Relaxed structures from a DFT study of the C vacancy at the Si core of the Frank partial of vacancy type in SiC (P63mc)

They can include metastable forms and reference structures, such as a clean host or a free molecule. Learned potentials proposed many of the starting structures, and made any amorphous part.

The defect in the perfect supercell (C383Si384, charge -2), relaxed in r2SCAN:
767
Lattice="15.992 -20.1532 0 15.992 20.1532 0 0 0 12.3107" pbc="T T T"
C 17.808 -15.668 0
C 21.325 -13.223 0.001
Si 21.321 -10.076 -0.001
C 21.323 -8.186 -0.001
Si 7.106 -7.558 0.002
Si 23.099 -7.557 0
C 7.105 -5.664 0.004
C 12.436 -5.663 0
C 23.098 -5.663 0
Si 5.326 -5.037 0.009
Si 10.658 -5.04 0.002
Si 21.322 -5.039 -0.001
Si 26.653 -5.041 0.002
C 5.327 -3.15 0.013
C 10.658 -3.151 0.004
C 26.648 -3.158 0
C 15.99 -3.15 0
Si 3.545 -2.513 0.018
Si 8.879 -2.519 0.008
Si 14.212 -2.52 0.002
Si 19.545 -2.519 -0.001
C 3.55 -0.623 0.025
C 8.882 -0.624 0.01
C 14.213 -0.625 0.003
Si 5.319 0.005 0.018
Si 10.656 -0.001 0.007
Si 15.99 -0.002 0.001
C 5.335 1.892 0.016
C 10.661 1.887 0.006
C 15.991 1.887 0.001
Si 7.102 2.519 0.009
Si 12.436 2.518 0.004
C 7.111 4.415 0.006
C 12.439 4.412 0.003
Si 5.328 5.038 0.007
Si 10.66 5.036 0.004
Si 15.993 5.036 0
C 10.662 6.924 0.003
C 15.992 6.924 0.001
Si 8.882 7.556 0.003
Si 14.215 7.555 0.002
Si 19.548 7.556 -0.001
C 14.215 9.448 0.003
C 19.546 9.45 0.002
C 8.884 9.45 0.001
Si 10.66 10.073 0.002
Si 15.992 10.074 0.003
Si 21.324 10.074 0
C 10.66 11.96 0.002
C 15.991 11.959 0.005
C 21.322 11.962 0.002
Si 12.437 12.592 0.004
Si 17.767 12.595 0.006
C 12.435 14.482 0.004
C 17.766 14.484 0.01
Si 15.988 15.113 0.011
C 15.982 16.988 0.022
Si 14.197 17.615 0.005
Si 17.702 -17.569 0.146
Si 31.903 0.048 0.142
Si 15.414 -17.863 1.003
C 15.145 -15.776 1.461
Si 13.383 -15.166 1.496
Si 18.668 -15.101 1.54
C 13.337 -13.243 1.517
C 18.667 -13.208 1.542
Si 11.566 -12.612 1.525
Si 16.881 -12.597 1.526
C 11.552 -10.707 1.532
C 16.883 -10.695 1.532
C 22.211 -10.699 1.539
Si 7.998 -10.081 1.537
Si 13.329 -10.083 1.531
Si 18.657 -10.077 1.536
C 7.995 -8.191 1.539
C 13.326 -8.189 1.536
C 18.657 -8.185 1.536
C 23.987 -8.19 1.54
Si 9.772 -7.56 1.538
Si 15.102 -7.559 1.535
Si 20.433 -7.557 1.538
Si 25.764 -7.559 1.541
C 9.771 -5.664 1.541
C 15.101 -5.662 1.537
C 20.433 -5.661 1.538
C 25.763 -5.667 1.541
Si 7.993 -5.039 1.544
Si 13.324 -5.04 1.539
Si 18.656 -5.039 1.538
Si 23.988 -5.039 1.539
C 7.993 -3.151 1.547
C 13.324 -3.15 1.541
C 23.985 -3.152 1.538
C 29.31 -3.171 1.55
C 18.655 -3.15 1.538
Si 11.546 -2.52 1.543
Si 16.879 -2.52 1.539
Si 22.212 -2.519 1.537
Si 27.54 -2.522 1.54
C 11.547 -0.625 1.545
C 16.878 -0.625 1.54
C 22.208 -0.626 1.536
C 27.527 -0.64 1.536
Si 13.323 -0.002 1.542
Si 18.656 -0.001 1.538
Si 23.989 -0.002 1.534
Si 29.315 0.004 1.52
C 7.998 1.889 1.549
C 13.326 1.887 1.542
C 18.656 1.887 1.537
C 23.986 1.886 1.531
C 29.359 1.857 1.456
Si 9.77 2.518 1.546
Si 15.102 2.518 1.54
Si 20.436 2.517 1.534
Si 25.774 2.511 1.523
C 4.457 4.418 1.549
C 9.775 4.413 1.543
C 15.104 4.412 1.54
C 20.435 4.412 1.534
C 25.768 4.409 1.523
Si 7.995 5.036 1.544
Si 13.326 5.036 1.541
Si 18.66 5.036 1.537
Si 23.998 5.032 1.529
C 7.997 6.926 1.542
C 13.327 6.923 1.541
C 18.658 6.924 1.538
C 23.99 6.923 1.532
Si 6.217 7.557 1.54
Si 11.549 7.555 1.542
Si 16.882 7.555 1.54
Si 22.216 7.554 1.535
C 11.549 9.448 1.541
C 16.881 9.448 1.542
C 22.212 9.45 1.538
Si 7.994 10.075 1.54
Si 13.326 10.073 1.542
Si 18.658 10.074 1.541
C 13.325 11.958 1.543
C 18.657 11.96 1.544
Si 15.102 12.592 1.545
Si 20.435 12.593 1.543
C 15.101 14.48 1.549
C 20.436 14.483 1.547
Si 13.324 15.108 1.547
Si 18.658 15.109 1.549
C 2.672 -3.169 1.554
Si 6.213 -2.517 1.551
C 0.913 -0.686 1.592
C 6.217 -0.624 1.555
Si 2.66 0.004 1.567
Si 7.99 0.001 1.55
C 2.734 1.885 1.593
Si 4.46 2.518 1.567
Si 16.884 17.616 1.564
C 16.037 -18.295 3.019
Si 15.993 -15.167 3.01
Si 28.503 2.497 3
C 28.453 4.399 3.042
Si 17.775 -17.656 3.086
C 17.785 -15.748 3.071
C 10.67 -13.235 3.064
C 15.999 -13.243 3.056
C 21.327 -13.224 3.081
Si 14.225 -12.615 3.055
Si 19.546 -12.592 3.078
C 8.887 -10.705 3.074
C 14.217 -10.707 3.067
C 19.549 -10.694 3.077
Si 10.666 -10.085 3.071
Si 15.992 -10.082 3.069
Si 21.322 -10.077 3.078
C 10.661 -8.191 3.075
C 15.991 -8.188 3.074
C 21.323 -8.187 3.077
Si 7.107 -7.559 3.079
Si 12.438 -7.561 3.074
Si 17.767 -7.559 3.075
Si 23.099 -7.558 3.078
C 7.107 -5.665 3.083
C 12.436 -5.663 3.077
C 17.767 -5.662 3.076
C 23.098 -5.664 3.078
Si 5.328 -5.039 3.086
Si 10.659 -5.04 3.08
Si 15.99 -5.04 3.076
Si 21.322 -5.039 3.077
Si 26.653 -5.041 3.081
C 5.33 -3.153 3.091
C 10.658 -3.151 3.083
C 21.32 -3.15 3.076
C 26.649 -3.158 3.08
C 15.989 -3.15 3.078
Si 3.549 -2.518 3.093
Si 8.879 -2.519 3.086
Si 14.212 -2.52 3.079
Si 19.545 -2.519 3.076
Si 24.878 -2.519 3.076
C 3.56 -0.629 3.105
C 8.882 -0.624 3.089
C 14.213 -0.625 3.081
C 19.544 -0.625 3.076
C 24.874 -0.626 3.074
C 30.211 -0.634 3.069
Si 0.016 0.006 3.085
Si 5.328 0.003 3.098
Si 10.656 -0.001 3.085
Si 15.99 -0.002 3.079
Si 21.323 -0.001 3.075
Si 26.66 0 3.066
C 5.356 1.889 3.107
C 10.661 1.887 3.085
C 15.99 1.887 3.078
C 21.322 1.887 3.073
C 26.677 1.886 3.052
Si 7.114 2.518 3.096
Si 12.436 2.518 3.082
Si 17.768 2.518 3.076
Si 23.105 2.516 3.068
C 7.114 4.415 3.086
C 12.439 4.412 3.081
C 17.769 4.412 3.076
C 23.102 4.412 3.068
Si 5.332 5.037 3.085
Si 10.66 5.036 3.082
Si 15.992 5.036 3.078
Si 21.328 5.035 3.072
Si 26.68 5.021 3.054
C 10.662 6.924 3.081
C 15.992 6.924 3.079
C 21.324 6.924 3.074
Si 24.887 7.549 3.069
Si 8.883 7.555 3.081
Si 14.215 7.555 3.08
Si 19.549 7.555 3.077
C 14.215 9.448 3.081
C 19.546 9.449 3.08
C 8.884 9.45 3.079
Si 10.66 10.073 3.08
Si 15.992 10.074 3.081
Si 21.324 10.073 3.078
C 10.66 11.96 3.08
C 15.991 11.959 3.084
C 21.323 11.961 3.082
Si 12.437 12.592 3.083
Si 17.768 12.594 3.084
C 12.434 14.481 3.085
C 17.768 14.483 3.088
Si 15.988 15.11 3.09
C 15.988 16.984 3.098
Si 14.216 17.634 3.079
Si 15.132 -17.656 4.536
C 15.115 -15.753 4.58
Si 13.343 -15.135 4.582
Si 18.653 -15.125 4.609
C 13.333 -13.235 4.598
C 18.661 -13.228 4.612
Si 11.56 -12.607 4.602
Si 16.878 -12.61 4.596
C 11.552 -10.706 4.609
C 16.881 -10.704 4.607
C 22.213 -10.7 4.617
Si 7.999 -10.081 4.614
Si 13.33 -10.086 4.606
Si 18.655 -10.079 4.612
C 7.995 -8.191 4.617
C 13.326 -8.191 4.612
C 18.655 -8.187 4.614
C 23.987 -8.19 4.617
Si 9.773 -7.561 4.615
Si 15.102 -7.56 4.612
Si 20.432 -7.558 4.615
Si 25.764 -7.559 4.619
C 9.771 -5.664 4.618
C 15.101 -5.662 4.615
C 20.432 -5.662 4.615
C 25.762 -5.667 4.619
Si 7.993 -5.039 4.621
Si 13.324 -5.04 4.616
Si 18.655 -5.039 4.615
Si 23.988 -5.039 4.617
C 2.664 -3.155 4.633
C 7.993 -3.151 4.626
C 13.324 -3.15 4.618
C 23.985 -3.152 4.615
C 29.317 -3.156 4.621
C 18.655 -3.15 4.615
Si 6.213 -2.518 4.63
Si 11.546 -2.52 4.621
Si 16.878 -2.52 4.616
Si 22.212 -2.519 4.614
Si 27.543 -2.518 4.615
C 0.889 -0.636 4.646
C 6.219 -0.625 4.638
C 11.547 -0.625 4.624
C 16.878 -0.625 4.617
C 22.209 -0.624 4.613
C 27.543 -0.628 4.609
Si 2.659 0.001 4.64
Si 7.991 0 4.631
Si 13.323 -0.002 4.62
Si 18.656 -0.001 4.615
Si 23.991 0 4.61
Si 29.33 -0.002 4.6
C 2.678 1.887 4.647
C 8.003 1.888 4.634
C 13.325 1.887 4.621
C 18.655 1.887 4.614
C 23.995 1.888 4.604
C 29.335 1.879 4.58
Si 4.443 2.516 4.636
Si 9.773 2.518 4.627
Si 15.102 2.518 4.618
Si 20.435 2.518 4.611
Si 25.787 2.514 4.59
C 4.447 4.414 4.623
C 9.775 4.413 4.623
C 15.104 4.412 4.617
C 20.434 4.412 4.611
C 25.774 4.41 4.596
Si 7.995 5.036 4.624
Si 13.326 5.036 4.619
Si 18.659 5.036 4.614
Si 24 5.032 4.603
C 7.998 6.926 4.621
C 13.327 6.923 4.619
C 18.658 6.924 4.616
C 23.992 6.923 4.608
Si 6.218 7.556 4.619
Si 11.549 7.555 4.62
Si 16.882 7.556 4.618
Si 22.217 7.554 4.612
C 11.55 9.449 4.619
C 16.881 9.449 4.62
C 22.212 9.449 4.616
Si 7.995 10.075 4.618
Si 13.326 10.073 4.62
Si 18.658 10.075 4.619
C 13.326 11.959 4.621
C 18.657 11.961 4.622
Si 15.102 12.594 4.624
Si 20.433 12.595 4.621
C 15.101 14.482 4.629
C 20.433 14.488 4.624
Si 13.326 15.115 4.622
Si 18.654 15.115 4.627
Si 16.876 17.635 4.633
Si 15.99 -15.13 6.127
C 10.665 -13.23 6.143
C 15.994 -13.231 6.138
Si 14.218 -12.605 6.138
C 14.216 -10.703 6.146
Si 10.664 -10.082 6.149
Si 15.993 -10.081 6.144
C 15.99 -8.187 6.15
C 24.875 -0.625 6.149
Si 26.66 -0.001 6.145
C 21.321 1.888 6.147
C 26.66 1.886 6.135
Si 23.103 2.517 6.141
Si 28.449 2.513 6.119
C 23.101 4.412 6.143
C 28.437 4.411 6.129
Si 21.327 5.035 6.148
Si 26.664 5.03 6.136
Si 24.883 7.552 6.147
Si 15.99 -20.146 6.172
C 15.987 -18.262 6.152
Si 17.763 -17.638 6.173
C 17.771 -15.74 6.155
C 21.324 -13.226 6.157
Si 19.542 -12.599 6.151
C 8.885 -10.703 6.152
C 19.547 -10.7 6.151
Si 21.321 -10.079 6.154
C 10.66 -8.19 6.153
C 21.322 -8.188 6.154
Si 7.106 -7.558 6.157
Si 12.438 -7.56 6.151
Si 17.767 -7.558 6.152
Si 23.098 -7.558 6.155
C 7.105 -5.663 6.16
C 12.436 -5.663 6.154
C 17.766 -5.661 6.153
C 23.097 -5.664 6.155
Si 5.326 -5.036 6.164
Si 10.658 -5.04 6.157
Si 15.989 -5.04 6.153
Si 21.321 -5.039 6.154
Si 26.653 -5.039 6.157
C 10.658 -3.151 6.16
C 21.32 -3.15 6.153
C 26.651 -3.153 6.155
C 5.326 -3.15 6.169
C 15.989 -3.15 6.155
Si 3.544 -2.513 6.174
Si 8.879 -2.519 6.165
Si 14.212 -2.52 6.157
Si 19.545 -2.519 6.154
Si 24.877 -2.519 6.153
C 3.548 -0.622 6.185
C 8.881 -0.625 6.17
C 14.213 -0.625 6.159
C 19.543 -0.625 6.153
C 30.204 -0.627 6.155
Si 5.321 0.002 6.177
Si 10.656 -0.002 6.164
Si 15.99 -0.002 6.156
Si 21.322 -0.001 6.151
C 5.33 1.89 6.181
C 10.662 1.887 6.165
C 15.991 1.887 6.156
Si 7.102 2.518 6.171
Si 12.436 2.517 6.161
Si 17.768 2.518 6.153
C 7.108 4.414 6.163
C 12.439 4.412 6.159
C 17.769 4.412 6.153
Si 5.325 5.035 6.162
Si 10.661 5.036 6.161
Si 15.993 5.036 6.156
C 10.662 6.924 6.159
C 15.993 6.924 6.157
C 21.324 6.925 6.151
Si 8.884 7.556 6.159
Si 14.215 7.555 6.158
Si 19.548 7.556 6.154
C 14.216 9.448 6.158
C 19.546 9.45 6.157
C 8.885 9.451 6.157
Si 10.661 10.074 6.158
Si 15.992 10.075 6.159
Si 21.324 10.075 6.156
C 10.661 11.961 6.158
C 15.992 11.961 6.162
C 21.322 11.963 6.159
Si 12.438 12.595 6.159
Si 17.768 12.597 6.162
C 12.436 14.486 6.16
C 17.767 14.489 6.166
Si 15.989 15.118 6.168
C 15.989 17.001 6.174
Si 14.213 17.638 6.16
Si 15.1 -17.631 7.71
C 15.104 -15.735 7.672
Si 13.329 -15.121 7.675
Si 18.648 -15.118 7.699
C 13.328 -13.226 7.679
C 18.659 -13.223 7.689
Si 11.554 -12.6 7.683
Si 16.88 -12.594 7.678
C 11.55 -10.701 7.688
C 16.882 -10.695 7.682
C 22.212 -10.7 7.693
Si 7.997 -10.079 7.691
Si 13.328 -10.08 7.685
Si 18.657 -10.076 7.687
C 7.994 -8.189 7.695
C 13.325 -8.188 7.689
C 18.657 -8.184 7.69
C 23.987 -8.19 7.695
Si 9.772 -7.559 7.692
Si 15.102 -7.558 7.689
Si 20.433 -7.557 7.692
Si 25.764 -7.559 7.695
C 9.77 -5.663 7.696
C 15.101 -5.661 7.692
C 20.432 -5.661 7.693
C 25.762 -5.666 7.695
Si 7.991 -5.038 7.699
Si 13.324 -5.04 7.693
Si 18.656 -5.039 7.692
Si 23.987 -5.039 7.693
C 13.324 -3.15 7.696
C 23.985 -3.152 7.691
C 29.315 -3.153 7.699
C 2.657 -3.145 7.713
C 7.99 -3.15 7.704
C 18.655 -3.15 7.692
Si 6.209 -2.515 7.709
Si 11.546 -2.52 7.699
Si 16.879 -2.52 7.694
Si 22.21 -2.519 7.691
Si 27.541 -2.518 7.695
C 0.872 -0.611 7.732
C 6.21 -0.622 7.717
C 11.548 -0.625 7.701
C 16.878 -0.625 7.694
C 22.207 -0.625 7.689
C 27.537 -0.626 7.689
Si 2.648 0.011 7.727
Si 7.986 0 7.709
Si 13.324 -0.002 7.698
Si 18.656 -0.001 7.692
Si 23.988 -0.001 7.686
Si 29.319 0.003 7.693
C 2.647 1.898 7.733
C 7.991 1.888 7.711
C 13.327 1.887 7.698
C 18.656 1.887 7.691
C 23.98 1.887 7.678
C 29.312 1.889 7.673
Si 4.424 2.52 7.719
Si 9.767 2.518 7.704
Si 15.103 2.518 7.696
Si 20.436 2.518 7.687
Si 25.762 2.516 7.67
C 4.44 4.417 7.702
C 9.773 4.413 7.699
C 15.104 4.412 7.695
C 20.435 4.413 7.688
C 25.764 4.413 7.674
Si 7.993 5.036 7.7
Si 13.327 5.036 7.697
Si 18.66 5.036 7.692
Si 23.992 5.035 7.682
C 7.997 6.926 7.697
C 13.327 6.924 7.697
C 18.658 6.924 7.693
C 23.988 6.925 7.686
Si 6.217 7.556 7.695
Si 11.55 7.556 7.697
Si 16.882 7.556 7.695
Si 22.214 7.555 7.69
C 11.55 9.449 7.697
C 16.881 9.449 7.697
C 22.211 9.451 7.694
Si 7.995 10.075 7.695
Si 13.327 10.074 7.697
Si 18.658 10.076 7.697
C 13.327 11.96 7.697
C 18.656 11.964 7.7
Si 15.103 12.598 7.701
Si 20.432 12.598 7.699
C 15.102 14.49 7.706
C 20.43 14.492 7.702
Si 13.324 15.116 7.7
Si 18.651 15.122 7.706
Si 16.869 17.649 7.718
C 17.763 -15.724 9.241
Si 15.981 -15.1 9.214
C 10.659 -13.225 9.221
C 15.997 -13.206 9.213
C 21.324 -13.224 9.233
Si 14.216 -12.595 9.22
Si 19.545 -12.589 9.226
C 8.883 -10.701 9.229
C 14.215 -10.695 9.223
C 19.548 -10.692 9.225
Si 10.662 -10.078 9.227
Si 15.993 -10.076 9.223
Si 21.322 -10.076 9.231
C 10.66 -8.187 9.23
C 15.991 -8.184 9.227
C 21.323 -8.186 9.232
Si 7.105 -7.557 9.235
Si 12.437 -7.559 9.229
Si 17.768 -7.556 9.23
Si 23.099 -7.557 9.233
C 7.103 -5.662 9.238
C 12.436 -5.662 9.232
C 17.767 -5.66 9.231
C 23.098 -5.663 9.232
Si 5.323 -5.033 9.242
Si 10.658 -5.04 9.235
Si 15.99 -5.039 9.231
Si 21.322 -5.039 9.232
Si 26.652 -5.04 9.234
C 10.658 -3.151 9.238
C 21.32 -3.15 9.231
C 26.648 -3.155 9.231
C 5.32 -3.146 9.248
C 15.99 -3.15 9.233
Si 8.879 -2.519 9.242
Si 14.213 -2.52 9.235
Si 19.545 -2.519 9.231
Si 24.875 -2.52 9.23
C 8.882 -0.625 9.245
C 14.213 -0.625 9.236
C 19.543 -0.625 9.231
C 24.868 -0.628 9.226
C 30.194 -0.624 9.238
Si 10.656 -0.002 9.241
Si 15.99 -0.002 9.234
Si 21.322 -0.001 9.229
Si 26.648 0.001 9.225
C 10.661 1.887 9.24
C 15.992 1.887 9.234
C 21.319 1.887 9.226
C 26.627 1.886 9.204
Si 7.091 2.518 9.25
Si 12.436 2.518 9.237
Si 17.769 2.518 9.231
Si 23.1 2.517 9.221
Si 28.41 2.515 9.205
C 7.107 4.414 9.239
C 12.438 4.412 9.236
C 17.77 4.412 9.231
C 23.099 4.412 9.222
C 28.422 4.416 9.208
Si 5.326 5.037 9.239
Si 10.66 5.036 9.237
Si 15.993 5.036 9.233
Si 21.326 5.035 9.227
Si 26.655 5.034 9.216
C 10.662 6.924 9.236
C 15.993 6.924 9.234
C 21.323 6.925 9.229
Si 8.883 7.556 9.236
Si 14.216 7.556 9.235
Si 19.548 7.556 9.232
Si 24.879 7.555 9.225
C 14.216 9.449 9.236
C 8.884 9.45 9.234
C 19.546 9.45 9.235
Si 10.66 10.074 9.235
Si 15.992 10.075 9.236
Si 21.323 10.076 9.233
C 10.66 11.96 9.235
C 15.992 11.961 9.238
C 21.321 11.965 9.236
Si 12.436 12.592 9.235
Si 17.767 12.599 9.24
C 12.433 14.481 9.234
C 17.765 14.492 9.244
Si 15.988 15.125 9.248
Si 14.208 17.64 9.242
Si 15.972 -20.124 9.287
C 15.962 -18.242 9.295
Si 17.734 -17.623 9.288
Si 3.537 -2.504 9.257
C 3.531 -0.611 9.272
Si 5.309 0.006 9.259
C 5.311 1.892 9.262
C 15.986 17.012 9.257
C 15.086 -15.669 10.728
Si 13.323 -15.104 10.747
C 29.246 1.883 10.721
Si 18.664 -15.097 10.777
C 13.318 -13.21 10.757
C 18.664 -13.204 10.76
Si 11.55 -12.594 10.762
Si 16.883 -12.584 10.756
C 11.546 -10.696 10.765
C 16.883 -10.686 10.76
C 22.211 -10.699 10.771
Si 7.997 -10.079 10.77
Si 13.327 -10.079 10.765
Si 18.658 -10.074 10.766
C 7.995 -8.189 10.772
C 13.325 -8.186 10.767
C 18.658 -8.183 10.768
C 23.987 -8.19 10.772
Si 9.772 -7.559 10.771
Si 15.102 -7.558 10.768
Si 20.434 -7.556 10.77
Si 25.764 -7.559 10.773
C 9.77 -5.663 10.774
C 15.101 -5.661 10.77
C 20.433 -5.661 10.771
C 25.762 -5.667 10.773
Si 7.992 -5.038 10.777
Si 13.324 -5.04 10.771
Si 18.656 -5.039 10.77
Si 23.988 -5.039 10.771
C 13.324 -3.15 10.774
C 23.985 -3.153 10.77
C 29.309 -3.171 10.769
C 2.65 -3.141 10.793
C 7.992 -3.15 10.78
C 18.655 -3.15 10.771
Si 6.211 -2.515 10.785
Si 11.546 -2.52 10.776
Si 16.879 -2.52 10.772
Si 22.21 -2.52 10.77
Si 27.539 -2.521 10.772
C 0.847 -0.58 10.843
C 6.214 -0.623 10.789
C 11.548 -0.625 10.778
C 16.878 -0.625 10.772
C 22.206 -0.626 10.768
C 27.525 -0.632 10.764
Si 2.623 0.029 10.824
Si 7.987 0 10.784
Si 13.324 -0.002 10.775
Si 18.657 -0.001 10.77
Si 23.986 -0.002 10.766
Si 29.306 0.003 10.776
C 2.61 1.911 10.841
C 7.995 1.888 10.782
C 13.326 1.887 10.775
C 18.656 1.887 10.77
C 23.979 1.886 10.76
Si 4.402 2.526 10.81
Si 9.768 2.518 10.778
Si 15.103 2.518 10.773
Si 20.436 2.517 10.767
Si 25.762 2.514 10.755
C 4.447 4.421 10.777
C 9.773 4.413 10.776
C 15.104 4.412 10.773
C 20.435 4.412 10.767
C 25.763 4.412 10.756
Si 7.993 5.036 10.777
Si 13.326 5.036 10.774
Si 18.66 5.036 10.77
Si 23.993 5.034 10.762
C 7.997 6.926 10.774
C 13.327 6.924 10.774
C 18.658 6.924 10.771
C 23.988 6.925 10.765
Si 6.216 7.557 10.773
Si 11.549 7.555 10.775
Si 16.882 7.556 10.773
Si 22.215 7.555 10.768
C 11.55 9.449 10.774
C 16.881 9.449 10.775
C 22.211 9.45 10.771
Si 7.994 10.075 10.773
Si 13.326 10.074 10.775
Si 18.658 10.075 10.774
C 13.325 11.959 10.775
C 18.656 11.962 10.776
Si 15.102 12.595 10.777
Si 20.431 12.599 10.776
C 15.1 14.483 10.781
C 20.428 14.493 10.78
Si 13.322 15.108 10.773
Si 18.648 15.125 10.785
Si 16.858 17.666 10.811
Si 15.018 -17.573 10.884
Si 16.001 -15.1 12.285
C 10.662 -13.23 12.299
C 16.002 -13.198 12.287
Si 14.221 -12.597 12.297
Si 19.544 -12.592 12.308
C 8.884 -10.703 12.307
C 14.215 -10.695 12.301
C 19.547 -10.693 12.306
Si 10.663 -10.081 12.307
Si 15.993 -10.078 12.303
C 10.66 -8.189 12.309
C 15.991 -8.185 12.306
Si 12.438 -7.56 12.308
Si 17.768 -7.557 12.308
C 17.767 -5.66 12.309
Si 15.99 -5.04 12.309
C 21.32 -3.15 12.309
Si 24.876 -2.52 12.309
C 30.154 -0.687 12.308
C 19.543 -0.625 12.309
C 24.868 -0.629 12.305
Si 21.323 -0.002 12.308
Si 26.651 -0.003 12.307
C 21.32 1.887 12.306
C 26.634 1.883 12.292
Si 17.769 2.518 12.309
Si 23.102 2.516 12.303
Si 28.433 2.496 12.291
C 17.769 4.412 12.309
C 23.1 4.412 12.302
C 28.431 4.403 12.281
Si 21.327 5.035 12.305
Si 26.668 5.027 12.295
C 21.324 6.924 12.307
Si 24.883 7.552 12.304
